{"compound": "In₅AlP₆", "space_group": "Cm, no. 8", "method": "PBE", "density [g/cm³]": 4.297, "mean distance to the nearest neighbour [Å]": 2.492, "lattice constant a [Å]": 7.193, "lattice constant b [Å]": 12.46, "lattice constant c [Å]": 7.193, "β of the conventional cell [°]": 109.4}
{"compound": "ZrSi₄C₅", "space_group": "R3m, no. 160", "method": "GFN1-xTB (tight binding)", "volume [Å³ per atom]": 12.4}
{"compound": "Li4Co3OF8", "space_group": "Cm", "system": "+2% biaxial strain in the (100) plane", "method": "HSE06", "calculated band gap [eV]": 3.82}
{"compound": "MoS₂", "system": "2D slab", "method": "revPBE+SOC", "remark": "without LO-TO splitting", "top optical phonon [cm⁻¹]": 453}
{"compound": "ZnCdTeSe", "space_group": "I2₁2₁2₁, no. 24", "method": "PBE", "volume [Å³ per atom]": 29.3}
{"compound": "Fe₉Ca₂Sr₂O₁₇", "space_group": "C2, no. 5", "method": "PBE+U", "calculated gap between filled and empty bands at the mesh's k-points, which can be wider than the band gap (0 if under 0.1 eV) [eV]": 0.15}
{"compound": "SnCdPSb", "space_group": "R3m, no. 160", "system": "P = 2 GPa", "method": "SevenNet-0 (machine-learned potential)", "volume [Å³ per atom]": 29.4}
{"compound": "B1 AlN", "expt.": "AlN (wurtzite, P63mc): Debye temperature = 950 K (0 K, calorimetric)", "method": "MACE-MPA-0 (machine-learned potential)", "elastic Debye temperature [K]": 1190}
{"compound": "Ge₅Si₁₁", "space_group": "Pm, no. 6", "method": "PBE", "remark": "doubtful: the gap is so narrow that the bands may be inverted", "mean electron mass [electron masses]": 0.29}
{"compound": "ZnCuF₃", "space_group": "Cmcm, no. 63", "system": "P = 16 GPa", "method": "revPBE+D3(BJ)", "remark": "doubtful", "density of states within about 0.2 eV of the Fermi level [states/eV per atom]": 0.179}
{"compound": "WTaN₂", "space_group": "Amm2, no. 38", "system": "lattice fixed to that of TaNbN₂", "method": "vdW-DF-cx", "density of states within about 0.4 eV of the Fermi level [states/eV per atom]": 0.393}
{"compound": "alpha-Ga₂O₃", "system": "(0001) plane strained biaxially by +3%", "method": "LDA", "hole mass (harmonic mean over directions) [m_e]": 1.538}